formula & space group & case & method & remark & result \\
\hline
Ag4Cu & I4/mmm & Au substituting for Ag (next to 8 Ag and 4 Cu), 1 in 20 & PBEsol & - & density of electronic states g(E) within roughly 0.4 eV on either side of the Fermi level 0.256 states/eV per atom \\
rhombohedral Hf$_2$InN & No. 166 & P$_{\mathrm{N}}$ center, substituted fraction x = 1/7 & r2SCAN+SOC & - & density of electronic states g(E) within roughly 0.4 eV on either side of the Fermi level 0.362 states/eV per atom \\
triclinic AuCu$_5$Sn$_4$ & No. 1 & H$_{\mathrm{i}}^{×}$ center, supercell of 30 atoms & HSE06 & - & density of electronic states g(E) within roughly 0.4 eV on either side of the Fermi level 0.251 states/eV per atom \\
monoclinic Ti$_5$VC$_3$N$_3$ & No. 6 & - & HSEsol & - & density of electronic states g(E) within roughly 0.4 eV on either side of the Fermi level 0.292 states/eV per atom \\
cubic Nb$_3$Sn & - & Na$_{\mathrm{Sn}}$ center, dopant: Na, 25% & LDA & - & density of electronic states g(E) within roughly 0.4 eV on either side of the Fermi level 1.234 states/eV per atom \\
Zr5Ge3 & P63/mcm & - & AM05 & - & density of electronic states g(E) within roughly 0.4 eV on either side of the Fermi level 0.555 states/eV per atom \\
SrAg3Ga9 & P-1 & - & LDA & - & density of electronic states g(E) within roughly 0.4 eV on either side of the Fermi level 0.344 states/eV per atom \\
monoclinic WMoSTe$_3$ & No. 6 & - & r2SCAN & - & density of electronic states g(E) within roughly 0.4 eV on either side of the Fermi level 0.281 states/eV per atom \\
AuCu5Sn3Bi3 & P3m1 & neutral Sn vacancy (site 2 of 3), 36-atom cell & HSE06 & - & density of electronic states g(E) within roughly 0.4 eV on either side of the Fermi level 0.329 states/eV per atom \\
B2 RuAl & Pm-3m & Pb substituting for Ru, 1 in 16 & r2SCAN & - & density of electronic states g(E) within roughly 0.4 eV on either side of the Fermi level 0.587 states/eV per atom \\
HfNbPtS6 & P3m1 & - & r2SCAN+rVV10 & - & density of electronic states g(E) within roughly 0.4 eV on either side of the Fermi level 0.233 states/eV per atom \\
Ti3Nb2Ru6Al & Pmm2 & - & r2SCAN & doubtful: the average over energy may be far from the value at the Fermi level itself, and can even change the other way & density of electronic states g(E) within roughly 0.4 eV on either side of the Fermi level 0.452 states/eV per atom \\
cubic Pt$_7$Cu & No. 225 & Pb$_{\mathrm{Pt}}$ center (next to 2 Cu and 10 Pt), dopant: Pb, 1.79% & PBEsol & - & density of electronic states g(E) within roughly 0.4 eV on either side of the Fermi level 1.108 states/eV per atom \\
orthorhombic CdIrSn$_2$ & No. 63 & - & vdW-DF-C09 & - & density of electronic states g(E) within roughly 0.4 eV on either side of the Fermi level 0.344 states/eV per atom \\
tetragonal MnIr$_8$ & No. 139 & - & mBEEF & - & density of electronic states g(E) within roughly 0.4 eV on either side of the Fermi level 0.870 states/eV per atom; spin polarization ratio near the Fermi energy 3.59 %; maximum spin magnetic moment on a single atom 3.110 μB \\
trigonal Sr$_6$NiPt & No. 149 & - & PBEsol & doubtful: the average over energy may be far from the value at the Fermi level itself, and can even change the other way & density of electronic states g(E) within roughly 0.4 eV on either side of the Fermi level 0.632 states/eV per atom \\
orthorhombic Ag$_6$Cu$_3$Al$_5$Sn & No. 42 & - & r2SCAN+D3(BJ) & - & density of electronic states g(E) within roughly 0.4 eV on either side of the Fermi level 0.345 states/eV per atom; mixing enthalpy with respect to I4/mmm Ag$_2$CuSn$_2$ and I4/mmm Ag$_2$CuAl$_2$ 39.84 meV/atom \\
orthorhombic WP$_2$ & - & Zn$_{\mathrm{W}}$ center, substituted fraction x = 1/12 & r2SCAN & - & density of electronic states g(E) within roughly 0.4 eV on either side of the Fermi level 0.206 states/eV per atom \\
tetragonal LiTiPtGa & No. 129 & - & r2SCAN & - & density of electronic states g(E) within roughly 0.4 eV on either side of the Fermi level 0.412 states/eV per atom \\
hexagonal ZrCuGa & No. 187 & Ga$_{\mathrm{Zr}}^{×}$ center (site 2 of 2), supercell of 36 atoms & r2SCAN+D3(BJ)-ATM & - & density of electronic states g(E) within roughly 0.4 eV on either side of the Fermi level 0.429 states/eV per atom \\
tetragonal SrTaIr$_2$Al & No. 119 & Al$_{\mathrm{Ir}}^{×}$ center, supercell of 25 atoms & r2SCAN & - & density of electronic states g(E) within roughly 0.4 eV on either side of the Fermi level 0.672 states/eV per atom \\
orthorhombic Pt$_5$NiAs & No. 47 & - & HSEsol & doubtful: the run may have ended in a false, metastable or unconverged electronic or spin state & density of electronic states g(E) within roughly 0.4 eV on either side of the Fermi level 0.379 states/eV per atom; maximum spin magnetic moment on a single atom 1.551 μB \\
cubic PtAg$_3$ & No. 221 & Cu$_{\mathrm{Pt}}$ center, substituted fraction x = 1/8 & PBEsol & - & density of electronic states g(E) within roughly 0.4 eV on either side of the Fermi level 0.307 states/eV per atom \\
orthorhombic W$_3$RhB$_3$ & No. 63 & B$_{\mathrm{i}}^{×}$ center, supercell of 42 atoms & r2SCAN & - & density of electronic states g(E) within roughly 0.4 eV on either side of the Fermi level 0.367 states/eV per atom \\